PBEsol on r²SCAN+rVV10 geometries run on tetragonal P4mm PbZr₀.₅Ti₀.₅O₃(001) slab between two Rh-terminated RhAl(001) contacts held at the same potential, 16 cation planes thick, ending in (Zr,Ti)O2 below and PbO above, ordered alloy, CsCl-type RhAl strained to fit the film, abrupt single-domain model (remark: not checked against measurements; the electrode is strained by up to 5.2%; a band edge is near the Fermi level in r2SCAN+rVV10, so carriers may spill into the film; such voltages were far off in lab checks, mostly with the wrong sign) finished: built-in voltage (top electron barrier minus bottom, at zero displacement field) = 0.61 V
r²SCAN+rVV10 run on zero-bias MIM junction of FE HfO₂(001) (Pca2_1) with W(110) on both sides, 8 cation planes thick, bcc W strained to fit the film, abrupt single-domain model, polarization counted from cubic fluorite, with 1/2 O added and 1/2 H added for each outermost cation at its top interface (remark: not checked against measurements; such voltages were far off in lab checks, mostly with the wrong sign) finished: built-in voltage (top electron barrier minus bottom, at zero displacement field) = -0.02 V
PBEsol on r²SCAN+rVV10 geometries run on a shorted capacitor of polar (Pca21) Hf0.5Zr0.5O2 (001) between Ti-ended TiN(111) electrodes, 8 cation planes thick, ordered alloy, rock-salt TiN strained to fit the film, abrupt single-domain model, polarization counted from cubic fluorite, with 1 O removed for each outermost cation at its top interface (remark: not checked against measurements; a band edge is near the Fermi level in r2SCAN+rVV10, so carriers may spill into the film; electrons in the film probably pin an interface's barrier; such voltages were far off in lab checks, mostly with the wrong sign) finished: built-in voltage (top electron barrier minus bottom, at zero displacement field) = 0.03 V
PBEsol on r²SCAN+rVV10 geometries run on zero-bias MIM junction of FE Hf₀.₅Zr₀.₅O₂(001) (Pca2_1) with Mo(110) on both sides, 8 cation planes thick, ordered alloy, bcc Mo strained to fit the film, abrupt single-domain model, polarization counted from cubic fluorite, with Zn in place of all the outermost cations and 1 O removed for each outermost cation at its top interface (remark: not checked against measurements; such voltages were far off in lab checks, mostly with the wrong sign) finished: built-in voltage (top electron barrier minus bottom, at zero displacement field) = 0.58 V
TASK on r²SCAN+rVV10 geometries run on tetragonal P4mm PbTiO₃(001) slab between two Ru-terminated RuAl(001) contacts held at the same potential, N = 16 cation planes, terminations TiO₂ (bottom) and PbO (top), RuAl electrodes, CsCl structure, in-plane lattice set by the film, sharp interfaces, single domain (remark: not checked against measurements; the electrode is strained by up to 8.0%; carriers spilled into the film in r2SCAN+rVV10, so barriers and fields reflect a pinned band edge, not the interface; such voltages were far off in lab checks, mostly with the wrong sign) finished: built-in voltage (top electron barrier minus bottom, at zero displacement field) = 0.15 V
TASK on r²SCAN+rVV10 geometries run on a shorted capacitor of wurtzite AlN (0001) between Pt(111) electrodes, 8 cation planes thick, fcc Pt strained to fit the film, abrupt single-domain model, with 1/3 N removed for each outermost cation at its top interface (remark: not checked against measurements; an electrode reconstructed; such voltages were far off in lab checks, mostly with the wrong sign) finished: built-in voltage (top electron barrier minus bottom, at zero displacement field) = -1.53 V
LDA on r²SCAN+rVV10 geometries run on tetragonal P4mm PbZr₀.₅Ti₀.₅O₃(001) slab between two Ni-terminated NiAl(001) contacts held at the same potential, 16 cation planes thick, ending in (Zr,Ti)O2 below and PbO above, ordered alloy, CsCl-type NiAl strained to fit the film, abrupt single-domain model (remark: not checked against measurements; carriers spilled into the film in r2SCAN+rVV10, so barriers and fields reflect a pinned band edge, not the interface; such voltages were far off in lab checks, mostly with the wrong sign) finished: built-in voltage (top electron barrier minus bottom, at zero displacement field) = 0.59 V
r²SCAN+rVV10 run on a shorted capacitor of polar (Pca21) Hf0.5Zr0.5O2 (111) between Ru(0001) electrodes, 6 cation planes thick, ordered alloy, hcp Ru strained to fit the film, abrupt single-domain model, polarization counted from cubic fluorite, with In in place of all the outermost cations and 1/2 O removed for each outermost cation at its top interface (remark: not checked against measurements; such voltages were far off in lab checks, mostly with the wrong sign) finished: built-in voltage (top electron barrier minus bottom, at zero displacement field) = 0.78 V
PBEsol on r²SCAN+rVV10 geometries run on a shorted capacitor of polar (Pca21) Hf0.5Zr0.5O2 (001) between W(110) electrodes, 8 cation planes thick, ordered alloy, bcc W strained to fit the film, abrupt single-domain model, polarization counted from cubic fluorite, with W in place of all the outermost cations and 1 O added for each outermost cation at its top interface (remark: not checked against measurements; such voltages were far off in lab checks, mostly with the wrong sign) finished: built-in voltage (top electron barrier minus bottom, at zero displacement field) = 0.23 V
LDA on r²SCAN+rVV10 geometries run on zero-bias MIM junction of FE ZrO₂(001) (Pca2_1) with Mo(110) on both sides, 8 cation planes thick, bcc Mo strained to fit the film, abrupt single-domain model, polarization counted from cubic fluorite, with 1/2 O removed and 1/2 F added for each outermost cation at its top interface (remark: not checked against measurements; such voltages were far off in lab checks, mostly with the wrong sign) finished: built-in voltage (top electron barrier minus bottom, at zero displacement field) = 0.06 V
PBEsol on r²SCAN+rVV10 geometries run on orthorhombic (Pca2_1) ZrO₂(001) ferroelectric capacitor with Ti-terminated TiN(111) electrodes at zero bias, 8 cation planes thick, rock-salt TiN strained to fit the film, abrupt single-domain model, polarization counted from cubic fluorite, with 1/2 O removed and 1/2 F added for each outermost cation at its top interface (remark: not checked against measurements; a band edge is near the Fermi level in r2SCAN+rVV10, so carriers may spill into the film; electrons in the film probably pin an interface's barrier; such voltages were far off in lab checks, mostly with the wrong sign) finished: built-in voltage (top electron barrier minus bottom, at zero displacement field) = 0.13 V
r²SCAN+rVV10 run on a shorted capacitor of tetragonal (P4mm) BaTiO3 (001) between Pt(001) electrodes, 17 cation planes thick, ending in BaO, fcc Pt strained to fit the film, abrupt single-domain model, with Sr in place of all the outermost cations at its top interface (remark: not checked against measurements; such voltages were far off in lab checks, mostly with the wrong sign) finished: built-in voltage (top electron barrier minus bottom, at zero displacement field) = -0.19 V
TASK on r²SCAN+rVV10 geometries run on a shorted capacitor of polar (Pca21) Hf0.5Zr0.5O2 (111) between Pt(111) electrodes, 6 cation planes thick, ordered alloy, fcc Pt strained to fit the film, abrupt single-domain model, polarization counted from cubic fluorite, with 1 O removed for each outermost cation at its top interface (remark: not checked against measurements; an electrode reconstructed; such voltages were far off in lab checks, mostly with the wrong sign) finished: built-in voltage (top electron barrier minus bottom, at zero displacement field) = -1.10 V